LDA gives Al₁₂NbTi₃ (space group Im-3m) (remark: doubtful: it includes the strain energy of another functional's geometry) an E_mix (ref. TiAl₃ and NbAl₃, both Pm-3m) of -0.391 meV per atom.